First-principles data

Formula & Space group & Case & Method & Remark & Result \\
\hline
Pb$_2$Nb$_3$Ta$_3$ & R32, rhombohedral & - & WC & doubtful: it includes the strain energy of another functional's geometry & heat of formation 0.15 eV/atom \\
Sn$_2$SrPbO$_6$ & Pmm2, orthorhombic & - & MACE-MPA-0+D3(BJ) (machine-learned potential) & - & G$_H$ 77.31 GPa; Hill-averaged Young's modulus 193.2 GPa; ν (Hill average) 0.249; v$_L$ (polycrystal) 5.534 km/s; transverse acoustic velocity v$_T$ in polycrystalline form 3.198 km/s; Debye temperature from elastic constants 440.7 K \\
FeTeS & P2$_1$/c, monoclinic & -1% uniaxial strain along [010] & DFT (LDA) & doubtful & DOS within ~0.4 eV of E$_F$ 0.577 states/eV per atom \\
Al$_3$GaN$_4$ & P$\bar{4}$m2, tetragonal & -3.6% biaxial strain in the (110) plane & PBEsol+D3(BJ) & - & electron band mass 0.37 m_0 \\